Simulation summary

With harmonic transition-state theory on r2SCAN+rVV10//rev-vdW-DF2, we obtain for the formation of 2 O* from surface-bound O₂ on the (111) facet of Ir with PF₃ already adsorbed at an areal density of 2.9 nm⁻² (in-plane cell area 1.03 nm²) (remark: the same calculation in rev-vdW-DF2 missed its lab check on clean surfaces' barriers) a base-10 logarithm of the forward reaction rate constant in s⁻¹ at 200 °C of 10.8, a base-10 logarithm of the forward reaction rate constant in s⁻¹ at 300 °C of 11.2, a base-10 logarithm of the forward reaction rate constant in s⁻¹ at 400 °C of 11.5 and a log10 of the backward rate constant in site⁻¹ s⁻¹ at 300 °C and unit coverages of -9.9.
With harmonic transition-state theory on rev-vdW-DF2, we obtain for the elementary step H₂(ads) + F(ads) → HF(ads) + H(ads) on Mo(110) (remark: this method missed its lab check on barriers; probably too high; only an estimate, as no saddle converged) a log10 k_fwd (s⁻¹ per site, unit coverages) at 200 °C of 5.8, a log10 k_fwd (s⁻¹ per site, unit coverages) at 300 °C of 7.3, a log10 k_fwd (s⁻¹ per site, unit coverages) at 400 °C of 8.3 and a log10 of the backward rate constant in site⁻¹ s⁻¹ at 300 °C and unit coverages of 12.8.
With harmonic transition-state theory on rev-vdW-DF2, we obtain for WOBr* → WO* + Br* on W(110) (remark: this method missed its lab check on barriers) a base-10 logarithm of the forward reaction rate constant in s⁻¹ at 200 °C of 6.8, a base-10 logarithm of the forward reaction rate constant in s⁻¹ at 300 °C of 7.8, a base-10 logarithm of the forward reaction rate constant in s⁻¹ at 400 °C of 8.5 and a log10 of the backward rate constant in site⁻¹ s⁻¹ at 300 °C and unit coverages of 12.0.
With harmonic transition-state theory on rev-vdW-DF2, we obtain for the reaction of Ru(acac)2* with H* to form Ru(acac)* and Hacac* on the Ru(101̄1) surface (Hacac: acetylacetone (enol), acac: acetylacetonate) (remark: this method missed its lab check on barriers; only an estimate, as no saddle converged) a log10 k_fwd (s⁻¹ per site, unit coverages) at 200 °C of -5.7, a log10 k_fwd (s⁻¹ per site, unit coverages) at 300 °C of -2.1 and a log10 k_fwd (s⁻¹ per site, unit coverages) at 400 °C of 0.4.
Calculations on the reaction Al(Me-amd)I* → AlI* + Me-amd* on Al/Ni-terminated NiAl(110) (Me-amd: N,N'-dimethylacetamidinate) with harmonic transition-state theory on RPBE//rev-vdW-DF2 (remark: only an estimate, as no saddle converged) yield a base-10 logarithm of the forward reaction rate constant in s⁻¹ at 200 °C of 3.8, a base-10 logarithm of the forward reaction rate constant in s⁻¹ at 300 °C of 5.1, a base-10 logarithm of the forward reaction rate constant in s⁻¹ at 400 °C of 6.1 and a log10 of the backward rate constant in site⁻¹ s⁻¹ at 300 °C and unit coverages of 9.3.
Calculations on the reaction SiH2OC(CF3)(CHC(CF3)(O))* → hfac* + SiH2* on Cu(111) (hfac: hexafluoroacetylacetonate) with harmonic transition-state theory on rev-vdW-DF2 (remark: this method missed its lab check on barriers) yield a base-10 logarithm of the forward reaction rate constant in s⁻¹ at 200 °C of 6.4, a base-10 logarithm of the forward reaction rate constant in s⁻¹ at 300 °C of 7.5, a base-10 logarithm of the forward reaction rate constant in s⁻¹ at 400 °C of 8.3 and a log10 of the backward rate constant in site⁻¹ s⁻¹ at 300 °C and unit coverages of 11.9.
With harmonic transition-state theory on optB88-vdW//rev-vdW-DF2, we obtain for the reaction Cu(cod)* → Cu* + cod* on Al-terminated θ-CuAl2(001) (cod: 1,5-cyclooctadiene) (remark: the same calculation in rev-vdW-DF2 missed its lab check on barriers; the saddle has no imaginary mode on a rigid slab; the surface itself rearranges) a base-10 logarithm of the forward reaction rate constant in s⁻¹ at 200 °C of 7.4, a base-10 logarithm of the forward reaction rate constant in s⁻¹ at 300 °C of 8.4 and a base-10 logarithm of the forward reaction rate constant in s⁻¹ at 400 °C of 9.1.
With harmonic transition-state theory on optB88-vdW//rev-vdW-DF2, we obtain for the reaction cyclo[C(CH2CH3)CH2CH2CHCH]* → EtCpH* + H* on Si-terminated CoSi2(111) (EtCpH: 1-ethylcyclopentadiene) (remark: the same calculation in rev-vdW-DF2 missed its lab check on barriers) a base-10 logarithm of the forward reaction rate constant in s⁻¹ at 200 °C of 4.4, a base-10 logarithm of the forward reaction rate constant in s⁻¹ at 300 °C of 5.9, a base-10 logarithm of the forward reaction rate constant in s⁻¹ at 400 °C of 6.9 and a log10 of the backward rate constant in site⁻¹ s⁻¹ at 300 °C and unit coverages of 9.2.
With harmonic transition-state theory on optB88-vdW//rev-vdW-DF2, we obtain for the MoO(a) → Mo(a) + O(a) dissociation step on the Si-terminated Mo₃Si(110) facet (remark: the same calculation in rev-vdW-DF2 missed its lab check on barriers; the saddle has no imaginary mode on a rigid slab) a base-10 logarithm of the forward reaction rate constant in s⁻¹ at 200 °C of 3.2, a base-10 logarithm of the forward reaction rate constant in s⁻¹ at 300 °C of 4.9, a base-10 logarithm of the forward reaction rate constant in s⁻¹ at 400 °C of 6.1 and a log10 of the backward rate constant in site⁻¹ s⁻¹ at 300 °C and unit coverages of 10.2.
Calculations on Al(CH₃)₂* → Al(CH₃)* + CH₃* on Al/Sc-terminated Al₃Sc(111) with harmonic transition-state theory on RPBE//rev-vdW-DF2 yield a base-10 logarithm of the forward reaction rate constant in s⁻¹ at 200 °C of 3.2, a base-10 logarithm of the forward reaction rate constant in s⁻¹ at 300 °C of 4.8, a base-10 logarithm of the forward reaction rate constant in s⁻¹ at 400 °C of 5.9 and a log10 of the backward rate constant in site⁻¹ s⁻¹ at 300 °C and unit coverages of 5.4.
With harmonic transition-state theory on r2SCAN+rVV10//rev-vdW-DF2, we obtain for SiHCl(ads) → SiH(ads) + Cl(ads) on NiSi(111) with mixed Ni/Si termination (remark: the same calculation in rev-vdW-DF2 missed its lab check on barriers) a base-10 logarithm of the forward reaction rate constant in s⁻¹ at 200 °C of 9.7, a base-10 logarithm of the forward reaction rate constant in s⁻¹ at 300 °C of 10.2, a base-10 logarithm of the forward reaction rate constant in s⁻¹ at 400 °C of 10.5 and a log10 of the backward rate constant in site⁻¹ s⁻¹ at 300 °C and unit coverages of 0.2.
With harmonic transition-state theory on r2SCAN+rVV10//rev-vdW-DF2, we obtain for the reaction Al(CH₃)F* → AlF* + CH₃* on Al-terminated γ-TiAl(110) (remark: the same calculation in rev-vdW-DF2 missed its lab check on barriers; only an estimate, as no saddle converged; the slab's lower magnetic state isn't used) a base-10 logarithm of the forward reaction rate constant in s⁻¹ at 200 °C of 6.1, a base-10 logarithm of the forward reaction rate constant in s⁻¹ at 300 °C of 7.2, a base-10 logarithm of the forward reaction rate constant in s⁻¹ at 400 °C of 8.0 and a log10 of the backward rate constant in site⁻¹ s⁻¹ at 300 °C and unit coverages of 12.3.
With harmonic transition-state theory on RPBE//rev-vdW-DF2, we obtain for the reaction CHCHCHCHCCHC* → CHCHCCHC* + C2H2* on Rh(111) a base-10 logarithm of the forward reaction rate constant in s⁻¹ at 200 °C of 0.6, a base-10 logarithm of the forward reaction rate constant in s⁻¹ at 300 °C of 2.8, a base-10 logarithm of the forward reaction rate constant in s⁻¹ at 400 °C of 4.3 and a log10 of the backward rate constant in site⁻¹ s⁻¹ at 300 °C and unit coverages of 3.8.
With harmonic transition-state theory on r2SCAN+rVV10//rev-vdW-DF2, we obtain for the reaction Mo(N(CH3)2)4* → Mo(N(CH3)2)3* + N(CH3)2* on Si-terminated tetragonal MoSi2(112) precovered with 3.6 N(CH3)2 per nm² (in-plane cell area 1.65 nm²) (remark: the same calculation in rev-vdW-DF2 missed its lab check on clean surfaces' barriers; DFT didn't follow the whole path; may be too fast, as any rise to the separated fragments isn't counted) a base-10 logarithm of the forward reaction rate constant in s⁻¹ at 200 °C of -14.3, a base-10 logarithm of the forward reaction rate constant in s⁻¹ at 300 °C of -10.9, a base-10 logarithm of the forward reaction rate constant in s⁻¹ at 400 °C of -8.4 and a decadic logarithm of the reactive sticking coefficient at 300 °C in the absence of blocking by the layer of -22.8.
Calculations on AlF(ad) + H(ad) → Al(ad) + HF(ad) on Al/Rh-terminated RhAl(110) with harmonic transition-state theory on r2SCAN+rVV10//rev-vdW-DF2 (remark: the same calculation in rev-vdW-DF2 missed its lab check on barriers; no saddle was found on the path) yield a log10 k_fwd (s⁻¹ per site, unit coverages) at 200 °C of -15.8, a log10 k_fwd (s⁻¹ per site, unit coverages) at 300 °C of -10.4 and a log10 k_fwd (s⁻¹ per site, unit coverages) at 400 °C of -6.6.
Calculations on the surface reaction MoNI₂(ads) + H(ads) → MoNI(ads) + HI(ads) on Mo/N-terminated β-Mo₂N(001) with harmonic transition-state theory on RPBE//rev-vdW-DF2 (remark: only an estimate, as no saddle converged) yield a log10 k_fwd (s⁻¹ per site, unit coverages) at 200 °C of -7.1, a log10 k_fwd (s⁻¹ per site, unit coverages) at 300 °C of -3.7, a log10 k_fwd (s⁻¹ per site, unit coverages) at 400 °C of -1.2 and a log10 of the backward rate constant in site⁻¹ s⁻¹ at 300 °C and unit coverages of 8.5.
Calculations on dissociation of adsorbed cyclo[CH(SiCl)CHCHCHCH] into adsorbed Cp and adsorbed SiCl on Si-terminated C54-TiSi₂(111) with harmonic transition-state theory on optB88-vdW//rev-vdW-DF2 (remark: the same calculation in rev-vdW-DF2 missed its lab check on barriers) yield a base-10 logarithm of the forward reaction rate constant in s⁻¹ at 200 °C of 4.7, a base-10 logarithm of the forward reaction rate constant in s⁻¹ at 300 °C of 6.1 and a base-10 logarithm of the forward reaction rate constant in s⁻¹ at 400 °C of 7.1.
Calculations on CH₂NH(ads) → CHNH(ads) + H(ads) on CoSi(100) with mixed Co/Si termination with harmonic transition-state theory on RPBE//rev-vdW-DF2 yield a base-10 logarithm of the forward reaction rate constant in s⁻¹ at 200 °C of 6.1, a base-10 logarithm of the forward reaction rate constant in s⁻¹ at 300 °C of 7.4, a base-10 logarithm of the forward reaction rate constant in s⁻¹ at 400 °C of 8.3, a log10 of the backward rate constant in site⁻¹ s⁻¹ at 300 °C and unit coverages of 10.1 and a common logarithm of the reaction probability per molecule striking the surface from the gas at 300 °C of -0.6.
With harmonic transition-state theory on optB88-vdW//rev-vdW-DF2, we obtain for the CH₃C(CH₂)NC(CH₃)NC(CH₂)CH₃* → CH₃C(CH₂)NC(CH₃)NC(CH₂)CH₂* + H* step on the Ni-terminated δ-Ni₂Si(100) slab (axes b < a < c) (remark: the same calculation in rev-vdW-DF2 missed its lab check on barriers) a base-10 logarithm of the forward reaction rate constant in s⁻¹ at 200 °C of 4.5, a base-10 logarithm of the forward reaction rate constant in s⁻¹ at 300 °C of 5.9, a base-10 logarithm of the forward reaction rate constant in s⁻¹ at 400 °C of 6.9 and a log10 of the backward rate constant in site⁻¹ s⁻¹ at 300 °C and unit coverages of 8.0.
With harmonic transition-state theory on r2SCAN+rVV10//rev-vdW-DF2, we obtain for the reaction RuO3(OH)* + H* → RuO3* + H2O* on Ru/Si-terminated CsCl-type RuSi(110) (remark: the same calculation in rev-vdW-DF2 missed its lab check on barriers; the saddle is only one stage's, and another may be higher; DFT didn't follow the whole path; a reactant or product has no intact minimum) a log10 k_fwd (s⁻¹ per site, unit coverages) at 200 °C of -8.2, a log10 k_fwd (s⁻¹ per site, unit coverages) at 300 °C of -4.4 and a log10 k_fwd (s⁻¹ per site, unit coverages) at 400 °C of -1.8.
Calculations on CH₃C(O)NC* → CH₂C(O)NC* + H* on Ni(111) with harmonic transition-state theory on r2SCAN+rVV10//rev-vdW-DF2 (remark: the same calculation in rev-vdW-DF2 missed its lab check on barriers) yield a base-10 logarithm of the forward reaction rate constant in s⁻¹ at 200 °C of 0.0, a base-10 logarithm of the forward reaction rate constant in s⁻¹ at 300 °C of 2.1, a base-10 logarithm of the forward reaction rate constant in s⁻¹ at 400 °C of 3.5 and a log10 of the backward rate constant in site⁻¹ s⁻¹ at 300 °C and unit coverages of 6.8.
Calculations on the reaction cyclo[C(CH3)(SiH3)CHCHCHCH]* → (MeCp)* + SiH3* on Sc/Si-terminated ScSi(010) (axes c < a < b) with harmonic transition-state theory on optB88-vdW//rev-vdW-DF2 (remark: the same calculation in rev-vdW-DF2 missed its lab check on barriers; the program warned about an electronic state; it probably has a faster way to split) yield a base-10 logarithm of the forward reaction rate constant in s⁻¹ at 200 °C of 8.8, a base-10 logarithm of the forward reaction rate constant in s⁻¹ at 300 °C of 9.6, a base-10 logarithm of the forward reaction rate constant in s⁻¹ at 400 °C of 10.2, a log10 of the backward rate constant in site⁻¹ s⁻¹ at 300 °C and unit coverages of -2.0 and a common logarithm of the reaction probability per molecule striking the surface from the gas at 300 °C of 0.0.
Calculations on the reaction Ti(cyclo[CCHCHCHCHCH])(C6H6)* → Ti(C6H6)* + cyclo[CCHCHCHCHCH]* on N/Ti-terminated TiN(100) with harmonic transition-state theory on optB88-vdW//rev-vdW-DF2 (remark: the same calculation in rev-vdW-DF2 missed its lab check on barriers) yield a base-10 logarithm of the forward reaction rate constant in s⁻¹ at 200 °C of -1.0, a base-10 logarithm of the forward reaction rate constant in s⁻¹ at 300 °C of 1.5, a base-10 logarithm of the forward reaction rate constant in s⁻¹ at 400 °C of 3.2 and a log10 of the backward rate constant in site⁻¹ s⁻¹ at 300 °C and unit coverages of 11.5.